Calculated properties

formula & symmetry & case & theory & remark & result \\
\hline
CdRb$_2$I$_4$ & No. 139 & - & GGA-PBE & - & electron effective mass 0.45 m_e \\
PtGe$_4$ & No. 125 & - & r²SCAN & - & density of states within about 0.2 eV of the Fermi level 0.367 states/eV per atom \\
BiSbS$_3$ & No. 8 & 2D sheet, 2L & PBE+D3(BJ) & - & cleavage energy 0.35 J/m2 \\
MoSi2-type CuHf$_2$ & No. 139 & $\mathrm{O_{i}}^{0}$ center, 27-atom host supercell, Cu-rich regime & GGA-PBE & doubtful: it includes the strain energy of another functional's geometry & formation energy -3.72 eV \\
GaSc$_4$YN$_6$ & No. 65 & - & r²SCAN & - & hole mass (harmonic mean over directions) 0.366 m_e \\
YN & No. 194 & $\mathrm{O_{N}}$ center, 1-in-24 replacement & GGA-PBEsol & - & substitution energy -3.03 eV \\
B3 AlP (110) surface & - & 15.6-Å-thick slab & GGA-PBE & - & mean distance to the nearest neighbour 2.366 Å; distance between the film's outermost nuclei 14.01 Å; shortest distance between two atoms 2.334 Å \\
ZnHgCdTe$_3$ (100) surface & No. 44 & 4.5-Å-thick slab & r²SCAN & - & computed band gap 1.86 eV \\
Al4P3As & P-4m2 & neutral P vacancy (site 2 of 2), under +1.5% of biaxial strain in the (001) plane, 32-atom cell & GGA-PBEsol & doubtful & net spin moment of the cell 1 μB \\
La2TiMoN4 & P-6m2 & neutral Ti-on-Mo antisite, 32-atom cell, from the pure elements & r²SCAN & doubtful: it includes the strain energy of another functional's geometry & formation energy -2.46 eV \\
Nb$_3$TaP$_4$ & No. 5 & - & GGA-PBEsol & - & lattice constant a 4.690 Å; lattice constant b 11.29 Å; lattice constant c 4.690 Å \\
ZrHf$_4$Se$_{10}$ & No. 12 & 2D sheet, 1 layer thick & r²SCAN & doubtful: it includes the strain energy of another functional's geometry & formation energy -1.55 eV/atom \\
FeBi$_2$LaO$_6$ & No. 146 & - & HSE06 & - & computed widest gap near the Fermi level 3.196 eV; computed gap between filled and empty levels 3.196 eV; largest spin moment on one atom 4.191 μB \\
Pb$_4$SnS$_3$Te$_2$ & No. 8 & $\mathrm{v_{Pb}}^{0}$ center (site 1 of 4), vs. pure elements, 30 atoms/cell & MACE-MPA-0 (machine-learned potential) & doubtful: it includes the strain energy of another functional's geometry & formation energy 1.08 eV \\
Al$_2$InP$_3$ (100) surface & No. 44 & 4.0-Å-thick slab & r²SCAN & - & ionization potential 6.11 eV \\
Zn$_4$CdS$_4$Te & No. 160 & $\mathrm{Ga_{Zn}}$ center (site 3 of 4), 8.33% Ga doping & GGA-PBE & - & computed gap between filled and empty levels 0.000 eV \\